DFT results

According to HSE06, tetragonal intermetallic Hf5IrGa2 (I4/mmm) has a C33 of 156.1 GPa, a C44 of 82.18 GPa, a ν (Hill average) of 0.315, a polycrystalline P-wave velocity of 3.919 km/s, a transverse elastic wave velocity in the polycrystal of 2.039 km/s and a Debye temperature Θ_D from the average sound velocity of 255.5 K.

At the r2SCAN level, Ir2Pt2Ni3Al7 (P4/mmm) shows a C33 of 236.1 GPa, a C44 of 116.0 GPa, a ν (Hill average) of 0.324, a polycrystalline P-wave velocity of 5.489 km/s, a transverse elastic wave velocity in the polycrystal of 2.798 km/s and a Debye temperature Θ_D from the average sound velocity of 396.9 K.

According to PBEsol, rhombohedral rubidium lithium yttrium chloride RbLi2YCl6 (R-3) (lattice parameters set to RbLi2BiCl6 values) has a C33 of 21.36 GPa, a C44 of 4.94 GPa, a ν (Hill average) of 0.271, a polycrystalline P-wave velocity of 3.213 km/s, a transverse elastic wave velocity in the polycrystal of 1.801 km/s and a Debye temperature Θ_D from the average sound velocity of 193.7 K.

At the PBEsol level, Cs2NaP (P63/mmc) (on the lattice of Rb2NaP) shows a C33 of 37.12 GPa, a C44 of 14.65 GPa, a ν (Hill average) of 0.294, a polycrystalline P-wave velocity of 3.125 km/s, a transverse elastic wave velocity in the polycrystal of 1.688 km/s and a Debye temperature Θ_D from the average sound velocity of 174.8 K.

At the PBEsol level, tetragonal intermetallic Ta2In3 (P4/m) shows a C33 of 174.0 GPa, a C44 of 63.43 GPa, a ν (Hill average) of 0.339, a polycrystalline P-wave velocity of 3.958 km/s, a transverse elastic wave velocity in the polycrystal of 1.955 km/s and a Debye temperature Θ_D from the average sound velocity of 242.7 K.

At the HSE06 level, V2Ru (P-3m1) shows a C33 of 405.8 GPa, a C44 of 164.5 GPa, a ν (Hill average) of 0.295, a polycrystalline P-wave velocity of 7.157 km/s, a transverse elastic wave velocity in the polycrystal of 3.859 km/s and a Debye temperature Θ_D from the average sound velocity of 545.8 K.

At the r2SCAN level, tetragonal niobium molybdenum carbide Nb3MoC4 (I4/mmm) shows a C33 of 676.9 GPa, a C44 of 168.7 GPa, a ν (Hill average) of 0.238, a polycrystalline P-wave velocity of 8.614 km/s, a transverse elastic wave velocity in the polycrystal of 5.053 km/s and a Debye temperature Θ_D from the average sound velocity of 749.5 K.

At the HSEsol level, PbTa7O9 (P4/mmm) shows a C33 of 416.2 GPa, a C44 of 92.92 GPa, a ν (Hill average) of 0.270, a polycrystalline P-wave velocity of 5.862 km/s, a transverse elastic wave velocity in the polycrystal of 3.292 km/s and a Debye temperature Θ_D from the average sound velocity of 471.4 K.

According to r2SCAN, CuAl3As2S2 (P-4m2) (on the lattice of CuAl3As2Se2) has a C33 of 88.32 GPa, a C44 of 47.67 GPa, a ν (Hill average) of 0.216, a polycrystalline P-wave velocity of 5.676 km/s, a transverse elastic wave velocity in the polycrystal of 3.415 km/s and a Debye temperature Θ_D from the average sound velocity of 399.9 K.

At the HSE06+D3 level, rhombohedral AlSCl (R3m) shows a C33 of 19.98 GPa, a C44 of 3.31 GPa and a ν (Hill average) of 0.267.

At the HSE06 level, tetragonal indium ruthenium nickel carbide InRuNi2C (P4/mmm) shows a C33 of 530.7 GPa, a C44 of 87.06 GPa, a ν (Hill average) of 0.325, a polycrystalline P-wave velocity of 6.026 km/s, a transverse elastic wave velocity in the polycrystal of 3.067 km/s and a Debye temperature Θ_D from the average sound velocity of 447.2 K.

At the PBEsol level, tetragonal hafnium osmium zinc germanide HfOs4Zn2Ge (P4/mmm) shows a C33 of 332.7 GPa, a C44 of 144.2 GPa, a ν (Hill average) of 0.315, a polycrystalline P-wave velocity of 4.842 km/s, a transverse elastic wave velocity in the polycrystal of 2.514 km/s and a Debye temperature Θ_D from the average sound velocity of 344.8 K.

At the PBEsol level, tetragonal intermetallic Ni5AuIn2 (I4/mmm) shows a C33 of 203.1 GPa, a C44 of 104.8 GPa, a maximum atom-resolved spin moment of 0.140 μB, a ν (Hill average) of 0.334, a polycrystalline P-wave velocity of 4.827 km/s and a transverse elastic wave velocity in the polycrystal of 2.412 km/s.

At the r2SCAN level, Au2Pt7 (P-31m) (on the lattice of Ru2Pt7) shows a C33 of 458.2 GPa, a C44 of 57.39 GPa, a ν (Hill average) of 0.401, a polycrystalline P-wave velocity of 4.377 km/s, a transverse elastic wave velocity in the polycrystal of 1.781 km/s and a Debye temperature Θ_D from the average sound velocity of 244.1 K.

At the PBEsol level, tetragonal LaTaO4 (lanthanum orthotantalate) (I41/amd) shows a C33 of 252.9 GPa, a C44 of 29.65 GPa, a ν (Hill average) of 0.363, a polycrystalline P-wave velocity of 5.040 km/s, a transverse elastic wave velocity in the polycrystal of 2.334 km/s and a Debye temperature Θ_D from the average sound velocity of 308.9 K.

At the optPBE-vdW level, hexagonal lithium silver carbide LiAgC2 (P-6m2) shows a C33 of 372.1 GPa, a C44 of 2.98 GPa and a ν (Hill average) of 0.307.

According to r2SCAN, tetragonal magnesium cobalt boride MgCo2B2 (I4/mmm) has a C33 of 316.9 GPa, a C44 of 115.2 GPa, a ν (Hill average) of 0.247, a polycrystalline P-wave velocity of 7.864 km/s, a transverse elastic wave velocity in the polycrystal of 4.559 km/s and a Debye temperature Θ_D from the average sound velocity of 708.0 K.

At the PBEsol level, rhombohedral intermetallic La4Tl3 (R-3) shows a C33 of 83.29 GPa, a C44 of 12.16 GPa, a ν (Hill average) of 0.350, a polycrystalline P-wave velocity of 2.759 km/s, a transverse elastic wave velocity in the polycrystal of 1.327 km/s and a Debye temperature Θ_D from the average sound velocity of 142.8 K.

At the PBEsol level, Ca3N2 (R-3c) shows a C33 of 122.3 GPa, a C44 of 40.42 GPa, a ν (Hill average) of 0.278, a polycrystalline P-wave velocity of 6.866 km/s, a transverse elastic wave velocity in the polycrystal of 3.805 km/s and a Debye temperature Θ_D from the average sound velocity of 483.3 K.

According to r2SCAN, tetragonal hafnium niobium nitride HfNb3N2 (P4mm) has a C33 of 397.4 GPa, a C44 of 92.13 GPa, a ν (Hill average) of 0.292, a polycrystalline P-wave velocity of 6.018 km/s, a transverse elastic wave velocity in the polycrystal of 3.263 km/s and a Debye temperature Θ_D from the average sound velocity of 453.4 K.

At the r2SCAN level, tetragonal MgB2GeN4 (I-42m) shows a C33 of 479.2 GPa, a C44 of 177.7 GPa, a ν (Hill average) of 0.248, a polycrystalline P-wave velocity of 10.34 km/s, a transverse elastic wave velocity in the polycrystal of 5.982 km/s and a Debye temperature Θ_D from the average sound velocity of 969.3 K.

At the SOGGA level, tetragonal intermetallic Ti3AuIn2 (P4/mmm) shows a C33 of 175.1 GPa, a C44 of 98.28 GPa, a ν (Hill average) of 0.282, a polycrystalline P-wave velocity of 4.824 km/s, a transverse elastic wave velocity in the polycrystal of 2.657 km/s and a Debye temperature Θ_D from the average sound velocity of 339.0 K.

According to HSE06, trigonal intermetallic Ni7AuSn8 (P-3m1) has a C33 of 198.0 GPa, a C44 of 73.27 GPa, a ν (Hill average) of 0.327, a polycrystalline P-wave velocity of 4.467 km/s, a transverse elastic wave velocity in the polycrystal of 2.265 km/s and a Debye temperature Θ_D from the average sound velocity of 290.7 K.

At the PBEsol level, hexagonal yttrium tin carbide Y2SnC (P63/mmc) shows a C33 of 162.5 GPa, a C44 of 51.65 GPa, a ν (Hill average) of 0.239, a polycrystalline P-wave velocity of 5.141 km/s, a transverse elastic wave velocity in the polycrystal of 3.010 km/s and a Debye temperature Θ_D from the average sound velocity of 355.7 K.